{"formula": "Si3PH9", "sg": "P21/c, no. 14", "xc": "r2SCAN with spin–orbit coupling", "valence-band spin-splitting energy [meV]": 0.00, "linear spin-splitting coefficient for holes [eV Å]": 0.00, "conduction-electron spin splitting [meV]": 0.00, "linear spin-splitting coefficient of the conduction band [eV Å]": 0.00}
{"formula": "HfCo4P2", "sg": "P42/mnm", "xc": "r2SCAN meta-GGA", "density of states at the Fermi energy including spin-orbit interaction [per eV per atom]": 0.53, "E_coh (SOC) [eV per atom]": 5.12}
{"formula": "Co2HfSi", "sg": "Fm-3m", "xc": "r2SCAN meta-GGA", "density of states at the Fermi energy including spin-orbit interaction [per eV per atom]": 0.17, "E_coh (SOC) [eV per atom]": 5.56}
{"formula": "Pd3Ca2Sb4", "sg": "I4/mmm, no. 139", "xc": "r2SCAN meta-GGA", "volume [A^3/atom]": 23.5}
{"formula": "Sc4C2TeS", "sg": "P-6m2, no. 187", "xc": "r2SCAN meta-GGA", "number of electrons in occupied 5p states per Te atom": 4.6, "EF-referenced center of mass of the occupied Te 5p partial DOS [eV]": -3.55, "number of electrons in occupied 3p states per S atom": 4.8, "EF-referenced center of mass of the occupied S 3p partial DOS [eV]": -4.32}
{"formula": "PdYCa2Sr", "sg": "P4/mmm, no. 123", "xc": "r2SCAN meta-GGA", "volume-normalised absorption cross-section of a small spherical particle in water over 400–700 nm [μm²/μm³]": 48, "volume-normalised absorption cross-section of a small spherical particle in water over 700–1350 nm [μm²/μm³]": 7.0}
{"formula": "Zr2MgSc", "sg": "P4mm, no. 99", "xc": "r2SCAN meta-GGA", "dip position in the reflection spectrum [nm]": 480, "reflectance at the dip minimum [%]": 51}
{"formula": "Au4AgPt", "sg": "Cmc21, no. 36", "xc": "r2SCAN meta-GGA", "platinum 5d density of states at the Fermi energy per eV per platinum atom": 0.50, "silver 4d density of states at the Fermi energy per eV per silver atom": 0.053, "gold 5d density of states at the Fermi energy per eV per gold atom": 0.10}